Compound; Space group; Case; Method; Result
rock-salt YBi; Fm-3m; (001) surface, 15.8 Å film; PBE; "mean NN distance 3.121 Å; film thickness measured between the outermost atomic centers 12.96 Å; closest atom–atom distance 3.054 Å"
TiW7; Cmmm; (010) slab, film thickness 8.9 Å; r2SCAN; surface energy 3.4 J/m²